hybrid DFT (HSE06) run on hexagonal gallium nitride, Li-Ge pair (LiGa–GeGa), charge +1, spin 1, about C1 symmetry, nucleus: N with 3 Ga at 1.95 to 1.96 Å and 1 Li at 2.22 Å, 3.54 Å from the atom with the most spin finished: integrated p spin density inside the atomic PAW sphere = 0.506 electrons
DFT (PBEsol) run on Sc,F-codoped monoclinic Hf0.5Zr0.5O2 (P21/c) with Sc on 3.12% of cation sites and F on 1.56% of anion sites, 0 GPa, Zr16Hf15ScO63F quasirandom supercell, single configuration (remark: not checked against measurements) finished: tr(ε∞)/3 = 5.09
r²SCAN+rVV10 run on initially unpassivated ruthenium (10-10) surface with fluorine adsorbed to an areal density of 2.2 atoms/nm², in-plane supercell area: 0.92 nm2 (remark: not fully relaxed; r2SCAN+rVV10's magnetism here may be an artefact) finished: no. of broken back bonds (whole cell) = 0
ωB97M-V/C-PCM//B3LYP-D4 run on the aqueous cleavage of the Si-C bond of SiF3-CH=CH2 (a cluster model of a low-k film, as made or after a plasma) by water, 3 further explicit waters, in pure water, associative path (remark: this method missed its lab check) finished: Gibbs energy ΔG of the post-reactive complex relative to the reactants at infinite separation (25 °C) = -63.9 kJ/mol
hybrid DFT (HSE06) run on m-hafnium oxide, Zr-La pair (ZrHf–LaHf), charge +2, spin 3/2, about C1 symmetry, nucleus: O with 3 Hf at 2.13 to 2.28 Å and 1 O at 2.37 Å, with the most spin finished: isotropic part of the ¹⁷O hyperfine tensor = -15.1 MHz, ¹⁷O anisotropic hfi parameter (A∥ − a)/2 = -40.3 MHz, quadrupolar coupling constant χ of oxygen-17 = -14.1 MHz, ηQ = 0.18, spin density integrated over the atom's Voronoi cell = 0.809 electrons, s-orbital spin population in the atom's PAW sphere = 0.012 electrons
hybrid DFT (HSE06) run on Si vacancy near the SiO2/4H-SiC(1-100) interface, interface 2, site 0.2 Å inside 4H-SiC, with 3 C and 1 O nearest neighbours bonded (remark: one site in one model; the defect moves or rebonds away from this site; this method missed its lab check) finished: vertical (+1 → 0) level relative to the valence band maximum of 4H-SiC = 2.20 eV, relaxation energy after the vertical transition from charge +1 to 0 = 0.46 eV, vertical (0 → +1) level relative to the valence band maximum of 4H-SiC = 1.12 eV, relaxation energy after the vertical transition from charge 0 to +1 = 0.61 eV, configuration coordinate displacement ΔQ for the +1/0 transition = 2.3 amu^½ Å
PBEsol on HSE06 geometries run on 4H-silicon carbide, Ga-Cl pair (GaSi–ClC), 4H polytype, charge -1, spin 1/2, on the hexagonal site of C and the hexagonal site of Si, about C1 symmetry, nucleus: C with 4 Si at 1.84 to 1.89 Å, 1.84 Å from the atom with the most spin finished: ¹³C isotropic hyperfine parameter a_iso = 15.4 MHz, dipolar part of the ¹³C hyperfine interaction, (A∥ − A_iso)/2 = 2.56 MHz, spin density integrated over the atom's Voronoi cell = 0.031 electrons
DFT (r2SCAN) run on In dangling bond (backed by two P and one O) with Mg in place of the In near the interface of Al2O3 on In-terminated InP(001), 0.4 Å deep in InP, from interface 1 at its cation-terminated top (001) face bordering Al2O3 (remark: one site in one model; includes a wider rearrangement of the stack; not checked against measurements) finished: passivation reaction energy (negative if exothermic) exchanging atoms with hcp Mg and tetragonal In (Fermi level at mid-gap of InP) = -1.48 eV